DFT results

A surface O atom (bonded to Si, and to Si of the adsorbate; level with the adsorbate-free surface's top heavy atom) beside the adsorbed product of the step O-H* + SiMe3(NC4H8) → O-SiMe2(NC4H8)* + CH4 on α-cristobalite SiO$_2$(101) surface with 4.9 single silanol groups per nm² (adsorbate coverage of 0.61 per nm²) was studied in HSE06 ΔSCF on r²SCAN+rVV10 geometries (remark: its lab check passed, but had no case like this; the product may have lower forms), where its core-level O 1s binding energy (from the vacuum level of the adsorbate-free surface, calibrated to one measured line) equals 537.61 eV and its core-level O 1s binding-energy shift (relative to the substrate's own line) equals -0.34 eV.